First-principles data

Compound; Space group; System; Theory; Remark; Metastable double acceptor level (−/2−) above Ev [eV]
ZrHfO₄; Pc, No. 7; (Al_Zr–Mg_Hf) defect complex, modeled as an ordered alloy; PBE0; "the host may rearrange around Al_Zr–Mg_Hf(-1); Al_Zr–Mg_Hf can rearrange into a lower defect"; 1.95